| Formula | Symmetry | Functional | Result |
|---|---|---|---|
| half-Heusler BiCoZr | - | r2SCAN with spin–orbit coupling | SOC-induced valence-band spin splitting 0.00 meV; energy separation of the spin-split conduction bands 25 meV; conduction-band spin-splitting constant α 0.29 eV Å |
| In3K2RbF12 | R-3m | r2SCAN with spin–orbit coupling | SOC-induced valence-band spin splitting 0.00 meV; spin-splitting parameter α of the valence band 0.00 eV Å; energy separation of the spin-split conduction bands 0.00 meV; conduction-band spin-splitting constant α 0.00 eV Å |
| Cs4PoSe | P4/mmm | r2SCAN with spin–orbit coupling | SOC-induced valence-band spin splitting 0.00 meV; spin-splitting parameter α of the valence band 0.00 eV Å; energy separation of the spin-split conduction bands 0.00 meV; conduction-band spin-splitting constant α 0.00 eV Å |
| GaTl2LiI4 | P2/m | r2SCAN with spin–orbit coupling | SOC-induced valence-band spin splitting 0.00 meV; spin-splitting parameter α of the valence band 0.00 eV Å; energy separation of the spin-split conduction bands 0.00 meV; conduction-band spin-splitting constant α 0.00 eV Å |
| AuK3Rb2P2 | P6_3/mmc | r2SCAN with spin–orbit coupling | SOC-induced valence-band spin splitting 0.00 meV; spin-splitting parameter α of the valence band 0.00 eV Å; energy separation of the spin-split conduction bands 0.00 meV; conduction-band spin-splitting constant α 0.00 eV Å |
| SnF3 | P4_2/mcm | r2SCAN with spin–orbit coupling | SOC-induced valence-band spin splitting 0.00 meV; spin-splitting parameter α of the valence band 0.00 eV Å; energy separation of the spin-split conduction bands 0.00 meV; conduction-band spin-splitting constant α 0.00 eV Å |
| Cs5S3 | I4/m | r2SCAN with spin–orbit coupling | SOC-induced valence-band spin splitting 0.00 meV; spin-splitting parameter α of the valence band 0.00 eV Å; energy separation of the spin-split conduction bands 0.00 meV; conduction-band spin-splitting constant α 0.00 eV Å |
| CdO | P6_3mc | r2SCAN with spin–orbit coupling | SOC-induced valence-band spin splitting 0.00 meV; spin-splitting parameter α of the valence band 0.45 eV Å; energy separation of the spin-split conduction bands 0.00 meV; conduction-band spin-splitting constant α 0.26 eV Å |
| SbSeI | P2_1/m | r2SCAN with spin–orbit coupling | SOC-induced valence-band spin splitting 0.00 meV; spin-splitting parameter α of the valence band 0.00 eV Å; energy separation of the spin-split conduction bands 0.00 meV; conduction-band spin-splitting constant α 0.00 eV Å |
| HgAgF3 | R3c | r2SCAN with spin–orbit coupling | SOC-induced valence-band spin splitting 0.00 meV; energy separation of the spin-split conduction bands 0.00 meV; conduction-band spin-splitting constant α 0.06 eV Å |
| TaFrTeO6 | P312 | r2SCAN with spin–orbit coupling | SOC-induced valence-band spin splitting 31 meV; spin-splitting parameter α of the valence band 0.24 eV Å; energy separation of the spin-split conduction bands 0.00 meV; conduction-band spin-splitting constant α 0.06 eV Å |
| Sr2CeCu2S5 | C2/m | r2SCAN with spin–orbit coupling | SOC-induced valence-band spin splitting 0.00 meV; spin-splitting parameter α of the valence band 0.00 eV Å; energy separation of the spin-split conduction bands 0.00 meV; conduction-band spin-splitting constant α 0.00 eV Å |
| InNa2O2F | Pmmn | r2SCAN with spin–orbit coupling | SOC-induced valence-band spin splitting 0.00 meV; spin-splitting parameter α of the valence band 0.00 eV Å; energy separation of the spin-split conduction bands 0.00 meV; conduction-band spin-splitting constant α 0.00 eV Å |
| CeSe2O6 | P2_1/c | r2SCAN with spin–orbit coupling | SOC-induced valence-band spin splitting 0.00 meV; spin-splitting parameter α of the valence band 0.00 eV Å; energy separation of the spin-split conduction bands 0.00 meV; conduction-band spin-splitting constant α 0.00 eV Å |
| TlRbGeOS2 | C2/m | r2SCAN with spin–orbit coupling | SOC-induced valence-band spin splitting 0.00 meV; spin-splitting parameter α of the valence band 0.00 eV Å; energy separation of the spin-split conduction bands 0.00 meV; conduction-band spin-splitting constant α 0.00 eV Å |
| cubic HfO2 | Fm-3m | r2SCAN with spin–orbit coupling | SOC-induced valence-band spin splitting 0.00 meV; spin-splitting parameter α of the valence band 0.00 eV Å; energy separation of the spin-split conduction bands 0.00 meV; conduction-band spin-splitting constant α 0.00 eV Å |
| ordered Sr0.75Ca0.25HfO3 | Pm | r2SCAN with spin–orbit coupling | SOC-induced valence-band spin splitting 0.00 meV; spin-splitting parameter α of the valence band 0.11 eV Å; conduction-band split-off energy 0.25 eV; energy separation of the spin-split conduction bands 0.00 meV; conduction-band spin-splitting constant α 0.07 eV Å |
| C14H16N2 | P2_1/c | r2SCAN with spin–orbit coupling | SOC-induced valence-band spin splitting 0.00 meV; spin-splitting parameter α of the valence band 0.00 eV Å; energy separation of the spin-split conduction bands 0.00 meV; conduction-band spin-splitting constant α 0.00 eV Å |
| C18H10Cd2N4O12 | C2/m | r2SCAN with spin–orbit coupling | SOC-induced valence-band spin splitting 0.00 meV; spin-splitting parameter α of the valence band 0.00 eV Å; energy separation of the spin-split conduction bands 0.00 meV; conduction-band spin-splitting constant α 0.00 eV Å |
| C15H12O2 | P21 | r2SCAN with spin–orbit coupling | SOC-induced valence-band spin splitting 0.00 meV; energy separation of the spin-split conduction bands 0.00 meV |
| ordered TlI0.8Cl0.2 | I4 | r2SCAN with spin–orbit coupling | SOC-induced valence-band spin splitting 0.00 meV; spin-splitting parameter α of the valence band 0.08 eV Å; energy separation of the spin-split conduction bands 3 meV; conduction-band spin-splitting constant α 0.12 eV Å |
| InKRb2F6 | Fm-3m | r2SCAN with spin–orbit coupling | SOC-induced valence-band spin splitting 0.00 meV; spin-splitting parameter α of the valence band 0.00 eV Å; energy separation of the spin-split conduction bands 0.00 meV; conduction-band spin-splitting constant α 0.00 eV Å |
| HfPb3Na2S6 | C2/m | r2SCAN with spin–orbit coupling | SOC-induced valence-band spin splitting 0.00 meV; spin-splitting parameter α of the valence band 0.00 eV Å; energy separation of the spin-split conduction bands 0.00 meV; conduction-band spin-splitting constant α 0.00 eV Å |
| TiIn2BaF8 | P2/m | r2SCAN with spin–orbit coupling | SOC-induced valence-band spin splitting 0.00 meV; spin-splitting parameter α of the valence band 0.00 eV Å; energy separation of the spin-split conduction bands 0.00 meV; conduction-band spin-splitting constant α 0.00 eV Å |